Calculated properties

crystal; space group; theory; remark; formation energy per atom [eV atom⁻¹]
Hf3NbCN3; No. 38; HSE06; -; -1.48
ordered GaP0.8As0.2; No. 82; PBEsol; -; -0.39
ZrNbCN; No. 123; PBEsol; -; -1.23
Ra3Sr3Se2O4; No. 2; mBEEF; doubtful: it includes the strain energy of another functional's geometry; -2.47
NaScSTe; Cc; PET-MAD-S 1.6+D3(BJ) (machine-learned potential); -; -1.67
YSc3C2; No. 166; SCAN; doubtful: it includes the strain energy of another functional's geometry; -0.55
MgHfZn; I4mm; LDA; -; -0.08
LuAlSi; No. 109; r2SCAN; -; -0.54
TaNbRu3; No. 63; PET-OMat-S (machine-learned potential); -; -0.16
Ba4N2HCl; No. 166; PBEsol; -; -1.01
MgAu2SiSe4; No. 121; HSE06; -; -0.47
La4GePTe2; P2/m; HSE06; -; -1.70
RhLiCu4; No. 216; MS-B86bl; -; 0.05
BaAl2H2; No. 164; r2SCAN; -; -0.43
ZnCu7; No. 225; vdW-DF-cx; -; -0.04
Mg4IrPdGe2; P-6m2; HSE06; -; -0.56